DFT results

The H-C pair (Hᵢ–C_As) in cubic boron arsenide (net charge 0 e) was studied in r2SCAN (remark: such values missed their lab check, which had only other elements; one k-point can split like atoms by about 0.3 eV), where its B 1s ΔBE (initial state, defective minus perfect crystal, 3-atom average at 1.9 Å from the defect center) equals 0.20 eV, its B 1s XPS binding energy shift from the pristine host (initial-state approximation, one atom 2.0 Å away from the defect center) equals 0.63 eV and its B 1s XPS binding energy shift from the pristine host (initial-state approximation, one atom 4.0 Å away from the defect center) equals -0.14 eV.

Within r2SCAN, the H-Mg pair (Hᵢ–Mg_B) in BN (boron nitride) (F4̄3m) (net charge -2 e) (remark: such values missed their lab check, which had only other elements) is found to have a B 1s XPS binding energy shift from the pristine host (initial-state approximation, one atom 1.6 Å away from the defect center) of -2.24 eV, a B 1s ΔBE (initial state, defective minus perfect crystal, 2-atom average at 2.0 Å from the defect center) of -1.20 eV, a B 1s XPS binding energy shift from the pristine host (initial-state approximation, one atom 2.7 Å away from the defect center) of -1.23 eV and a B 1s ΔBE (initial state, defective minus perfect crystal, 3-atom average at 3.2 Å from the defect center) of -1.12 eV.